DFT results

[r²SCAN] TiNb10 [C2/m], Ta substituting for Nb (site 1 of 5), 1 in 30: average DOS within approximately ±0.4 eV of the Fermi level = 1.406 states/eV per atom